Compound  Space group  Case  Method  Volume [Å³/atom]
Cu7F48LiSb8  Fm-3m  -  r2SCAN  16.3
AlAs7F48In8  R-3  -  r2SCAN  14.8
LaMgNi2Pb2  P-3m1  -  r2SCAN  21.5
Sn15TaTe16  R3m  -  r2SCANh  32.5
CuSb2Tm  P4/nmm  -  r2SCAN  22.2
Ba7CaO72Te8W16  Cm  -  r2SCAN  14.8
(H3O)4AgHfF12  P-1  -  r2SCAN+rVV10  9.7
NaTe4Y  P4/nbm  -  r2SCANh  31.2
Ti53InC27N27  P1  -  r2SCAN  9.9
B3 MgSe  -  -  r2SCAN  26.3
PbPd3P16F48  I-4m2  -  r2SCAN+rVV10  17.9
Cu4Sn  I4/m  -  r2SCAN  13.5
Li2S4SiSn  I-42m  -  r2SCAN+rVV10  19.6
BaCuTeF  P21/m  no spin  r2SCAN+rVV10  22.6
Cu2LaNa2Te4  C2/m  -  r2SCAN+rVV10  28.4
AlAsSeZn  Pmn2_1  -  r2SCAN+rVV10  22.6